Task: estimate the DFT-HSE06 result for Pt2CoNiAl4 [P4mm].
Answer: calculated band gap 0.00 eV

Task: estimate the r²SCAN+D3(BJ) result for CS2 (carbon disulfide) [Cmce] (at 2 GPa) (remark: doubtful).
Answer: electron effective mass 1.10 m_e

Task: estimate the DFT-HSE06 result for KRuBi2O6 [R3] (remark: doubtful).
Answer: calculated band gap 0.61 eV

Q: What does DFT-PBEsol give for PbMgSnS3 [P3m1]?
A: The formation energy is -0.78 eV/atom.

Q: What does DFT-HSE06 give for ordered Hg0.2Zn0.8S0.8Te0.2 [Imm2]?
A: The formation energy is -0.72 eV/atom.

Task: estimate the HISS result for NiAuSn6 [R-3].
Answer: calculated band gap 0.00 eV

Task: estimate the DFT-r2SCAN result for FeCo6Ge [P-6m2].
Answer: elastic constant C44 52.19 GPa, largest spin moment on one atom 2.921 μB and orbital moment of the most magnetic element 0.065 μB

Task: estimate the OFR2 result for CaGaPb [P63/mmc].
Answer: volume 25.9 Å³/atom